Simulation summary

At the HSE06 level, the La2GdO3 (10-10) surface (space group #164) (9.2 Å thick film) shows a density of states within about 0.2 eV of the Fermi level of 0.253 states/eV per atom and a spin polarisation near the Fermi level of 7.97 %. At the LDA level, the (010) surface of HT-TiPtGe (space group Pnma) (5.8 Å film) shows a density of states within about 0.2 eV of the Fermi level of 1.040 states/eV per atom. According to rVV10, AuSb2S2 (space group #11) has a density of states within about 0.2 eV of the Fermi level of 0.217 states/eV per atom, a shear modulus (Hill average) of 17.87 GPa, a Young's modulus (Hill average) of 46.33 GPa and a Poisson's ratio (Hill average) of 0.296. According to TM, the Al2GaCa (001) surface (space group #62) (5.6 Å thick film) (remark: doubtful) has a density of states within about 0.2 eV of the Fermi level of 0.460 states/eV per atom. At the PBEsol level, the Ga3PtSr (100) surface (space group #107) (8.7 Å thick film) shows a density of states within about 0.2 eV of the Fermi level of 0.457 states/eV per atom. At the r2SCAN+SOC level, the AlNb2Ta (110) surface (space group #123) (11.9 Å thick film) shows a density of states within about 0.2 eV of the Fermi level of 0.825 states/eV per atom. At the SG4 level, the (001) surface of Au3In2Bi2 (space group C2/m) (5.7 Å film) shows a density of states within about 0.2 eV of the Fermi level of 0.350 states/eV per atom. At the HSE06 level, Pd5PtGeSi2 (space group #38) shows a density of states within about 0.2 eV of the Fermi level of 0.163 states/eV per atom. According to r2SCAN, the Mg2Ba3 (101) surface (space group #123) (16.8 Å thick film) has a density of states within about 0.2 eV of the Fermi level of 1.150 states/eV per atom. At the LDA level, Pt4Ni (space group I4/m) shows a density of states within about 0.2 eV of the Fermi level of 1.877 states/eV per atom, a spin polarisation near the Fermi level of -19.99 % and a largest spin moment on one atom of 0.574 μB. At the HSE06 level, MoVC2 (space group P-3m1) shows a density of states within about 0.2 eV of the Fermi level of 0.557 states/eV per atom and a mean Fermi velocity of 4.003 10⁵ m/s. According to PBEsol+SOC, the Al5CoIr4 (110) surface (space group #123) (4.2 Å thick film) has a density of states within about 0.2 eV of the Fermi level of 0.946 states/eV per atom, a largest spin moment on one atom of 1.109 μB and a largest orbital moment on one atom, in size of 0.071 μB. At the optB88-vdW level, the GaNi2La2 (100) surface (space group #65) (7.9 Å thick film) shows a density of states within about 0.2 eV of the Fermi level of 0.812 states/eV per atom. According to PBEsol, the In6Y2La (10-10) surface (space group #191) (22.1 Å thick film) (remark: doubtful) has a density of states within about 0.2 eV of the Fermi level of 0.529 states/eV per atom. At the HSE12 level, Ru3HfSc2 (space group #123) shows a density of states within about 0.2 eV of the Fermi level of 0.385 states/eV per atom. According to LDA, the GaPd2Ba (11-20) surface (space group #166) (8.8 Å thick film) (remark: doubtful) has a density of states within about 0.2 eV of the Fermi level of 0.534 states/eV per atom. According to HISS, ScGe2 (scandium digermanide) (space group #63) has a density of states within about 0.2 eV of the Fermi level of 0.307 states/eV per atom. At the PBEsol level, the Cu4PdY5 (110) surface (space group #123) (7.3 Å thick film) shows a density of states within about 0.2 eV of the Fermi level of 0.876 states/eV per atom. According to r2SCAN, the Ru5TiSi4 (110) surface (space group #123) (8.3 Å thick film) has a density of states within about 0.2 eV of the Fermi level of 0.391 states/eV per atom. According to BEEF-vdW, the (100) surface of Nb2Ir2In (space group P4/mbm) (11.5 Å film) has a density of states within about 0.2 eV of the Fermi level of 0.852 states/eV per atom. At the PBEsol level, the Al3Rh2 (10-10) surface (space group #164) (10.8 Å thick film) (remark: doubtful) shows a density of states within about 0.2 eV of the Fermi level of 0.476 states/eV per atom. At the SOGGA level, the Ti2HfC2 (11-20) surface (space group #166) (6.3 Å thick film) shows a density of states within about 0.2 eV of the Fermi level of 0.881 states/eV per atom. At the LDA level, a (010)-oriented film of Rh5V (t ≈ 11 Å, outermost Rh atoms replaced with Ru) shows a density of states within about 0.2 eV of the Fermi level of 1.086 states/eV per atom. According to MS-PBEl, AgPt5 (space group #123) has a density of states within about 0.2 eV of the Fermi level of 1.392 states/eV per atom. At the HSE06 level, Bi4Pt3Te2 (space group #157) shows a density of states within about 0.2 eV of the Fermi level of 0.318 states/eV per atom. According to PBEsol, the Pt2GdSi2 (100) surface (space group #129) (6.3 Å thick film) has a density of states within about 0.2 eV of the Fermi level of 0.787 states/eV per atom, a spin polarisation near the Fermi level of -5.37 % and a largest spin moment on one atom of 6.987 μB. According to r2SCAN+rVV10, Pd4RhY5 (space group #123) has a density of states within about 0.2 eV of the Fermi level of 0.548 states/eV per atom. At the HSE06 level, Cu2Au4Sr3 (space group #12) shows a density of states within about 0.2 eV of the Fermi level of 0.322 states/eV per atom. According to PBEsol, the ZrHfAsP (11-20) surface (space group #164) (9.2 Å thick film) has a density of states within about 0.2 eV of the Fermi level of 0.479 states/eV per atom. According to optB88-vdW, the SnIrTe4 (010) surface (space group #12) (6.1 Å thick film) has a density of states within about 0.2 eV of the Fermi level of 0.527 states/eV per atom. At the SG4 level, the Y4SiSe3 (100) surface (space group #139) (8.6 Å thick film) (remark: doubtful) shows a density of states within about 0.2 eV of the Fermi level of 0.328 states/eV per atom. At the HSE12s level, the Ta4C2SbAs (11-20) surface (space group #187) (8.3 Å thick film) shows a density of states within about 0.2 eV of the Fermi level of 0.436 states/eV per atom.